compound, functional, longitudinal speed of sound in a polycrystal [km/s], transverse speed of sound in a polycrystal [km/s], elastic Debye temperature [K], expt.
cubic magnesium stannide, PET-OMat-S (machine-learned potential), 4.203, 2.289, 255.8, Debye temperature 240 K